First-principles data

## CsTaPS6 (P21/c)
DFT-HSE06 results
calculated smallest valence-to-conduction band separation at the same k-point: 2.59 eV
calculated band gap including spin-orbit coupling: 2.53 eV
calculated E_g^dir (with SOC): 2.57 eV

## monoclinic Co2Pt (C2/m)
DFT-r2SCAN results
magnitude of m_s(Pt) with SOC: 0.37 μB
total spin moment M_spin with spin–orbit coupling (SOC): 4.36 μB per formula unit

## Al8SiO14 (Pmc21)
DFT-r2SCAN results
energy separation ΔE to the next valence band: 0.00 eV

## orthorhombic Ag5AuIn2 (Pbam)
DFT-r2SCAN results
density of electronic states at ε_F: 0.27 per eV per atom

## PrOs2 (P63/mmc)
DFT-r2SCAN results
shear modulus: 34.7 GPa
E: 98.6 GPa
Poisson's ratio: 0.42
density ρ: 15.2 g/cm^3
bulk modulus: 203 GPa
universal anisotropy index A^U: 0.96

## La2Pd3GeSi4 (P-4m2)
DFT-r2SCAN results
real permittivity ε′ at 633 nm: -0.89
Im(ε) at 633 nm: 18

## orthorhombic YZr5Ru6 (Cmmm)
DFT-r2SCAN results
imaginary part of the interband dielectric function at 0.5 eV: 18
imaginary part of the interband dielectric function at 0.75 eV: 27
imaginary part of the interband dielectric function at 1 eV: 24
imaginary part of the interband dielectric function at 1.25 eV: 25
imaginary part of the interband dielectric function at 1.5 eV: 29
imaginary part of the interband dielectric function at 2 eV: 21

## triclinic C12H10Br3N2Sb (P-1)
r2SCAN+rVV10 results
formation energy relative to the convex hull: 221 meV/atom
E_coh per atom: 4.83 eV atom⁻¹
density ρ: 2.52 g/cm^3
formation energy with SOC: -0.089 eV atom⁻¹